Simulation summary

Calculations on an In atom (neighbours O at 2.07, 2.11, 2.12, 2.22 and 2.52 Å; nearest metal Zn at 3.02 Å; 3.57 Å from the defect) at an O vacancy (charge +2; the missing O was bonded to 3 In and 1 Zn; nearest metals In at 2.1 Å, In at 2.4 Å, In at 2.7 Å, Zn at 2.8 Å and Zn at 3.4 Å) in amorphous In-Ga-Zn oxide (In:Ga:Zn = 2:1:3) with r2SCAN (remark: not checked against measurements; a learned potential made the glass; includes a lasting rearrangement of the glass; without the cell's charged background, about 0.2 eV higher per unit of positive charge; with the core hole its sign may differ) yield an initial-state contribution to the In 1s binding energy shift from the average over In atoms in the defect-free film of 0.57 eV and an initial-state In 1s core-level shift (CLS) from the same atom's binding energy in the pristine structure of 0.32 eV.
Calculations on the complex formed by a substitutional Hf impurity at the Si site and a substitutional C impurity at the Si site in beta-silicon nitride (net spin 1 μB at charge +1 and 0 μB at charge 0, in a metastable form at charge 0) with HISS (remark: such values missed their lab check) yield a spectral width of the emission at T = 0 K (e⁻ capture, initial q = +1) of 0.60 eV.
With RPBE//rev-vdW-DF2, we obtain for the Langmuir–Hinshelwood step CH<sub>3</sub>OH* + Cl* → CH<sub>3</sub>O* + HCl* on the (110) surface of Mo precovered with 5.3 Cl per nm² (1.12 nm² cell) (remark: not checked against measurements; the layer rearranges into a higher form than its reference, and a lower one may exist; an adsorbed state may be short-lived) an energy change of the surface reaction, each species adsorbed on its own of 0.79 eV.
With r2SCAN, we obtain for an O atom (bonded to 1 In and 3 Zn; to 4 Zn without the defect; 2.95 Å from the defect) at an O vacancy (charge +2; the missing O was bonded to 1 In and 2 Zn; nearest metals Zn at 2.2 Å, In at 2.2 Å, Zn at 2.2 Å, Zn at 2.5 Å and Zn at 2.8 Å) in amorphous In-Zn-O with In:Zn = 1:3 (remark: such values missed their lab check; a learned potential made the glass) an oxygen-17 quadrupolar coupling C_Q of 1.69 MHz and an asymmetry η<sub>Q</sub> of the quadrupole coupling tensor of 0.71.